First-principles data

Q: What does r2SCAN meta-GGA give for the (111) surface of MnCo7 (Fm-3m) (remark: on the MnCo3 side of (111), next to Co and Mn)?
A: The E_a(CO₂* dissociation, r2SCAN) is 0.47 eV.

Task: estimate the r2SCAN meta-GGA result for the intermetallic Pd₈AuBi₂(100) surface (C2/m) (remark: on (100), C next to Pd, O to Bi and Pd).
Answer: E_a(CO₂* dissociation, r2SCAN) 1.62 eV, r2SCAN CO₂(g) dissociative chemisorption barrier 1.464 eV, r2SCAN dissociative adsorption energy of CO₂ (adjacent fragments) 1.02 eV and E_TS for CO₂ dissociation in r2SCAN 1.46 eV